GAM predicts that the (11-20) surface of TaMo2CN2 (P-6m2) (5.8 Å film) has a DOS near EF (about ±0.2 eV) of 0.595 states/eV per atom.
DFT-HSE06 gives substitutional Lu on the La site in FeRuLaP2 (I-4m2) (1 in 5) a DOS near EF (about ±0.4 eV) of 0.293 states/eV per atom.
DFT-HSE06 gives TaBaSbO6 (P312) a calculated electronic band gap of 4.47 eV.
DFT-HSE06 gives CdAl2Ir21 (Immm) (remark: doubtful: it includes the strain energy of another functional's geometry) a heat of formation of -0.16 eV per atom.
r2SCAN+SOC gives Cu2I3(010) (Cc) (6.1 Å film) (remark: doubtful: it includes the strain energy of another functional's geometry) a γ_surf of 0.15 J/m².
HISS predicts that AuCuCs2I6(100) (I4/mmm) (16.1 Å film) has a calculated direct gap Eg,dir of 1.885 eV.
rev-vdW-DF2 predicts that RhPdCaGeP (C2) has a DOS near EF (about ±0.4 eV) of 0.586 states/eV per atom.
PET-OMAD-S (machine-learned potential) predicts that WMo3Sr2S12 (C2) has a frequency of the highest optical mode at Γ in the computed cell of 427.6 cm⁻¹.
DFT (LDA) gives Hf3Ti2Pt3 (P63/mcm) a DOS near EF (about ±0.4 eV) of 0.970 states/eV per atom.
DFT (LDA) predicts that HgGeTe (P3m1) has a DOS near EF (about ±0.4 eV) of 0.268 states/eV per atom.
DFT-PBEsol predicts that substitutional Se on the N site (site 3 of 4) in Zr2Hf5C3N4 (Cm) (1 in 12) has a substitution energy of 3.69 eV.
PBEsol+DMFT predicts that Ni5Pd2Co (C2/m) has a max. long-lived d moment (PM state) of 1.397 μB, a largest instantaneous d-shell magnetic moment of 1.802 μB and an effective mass enhancement of 2.798.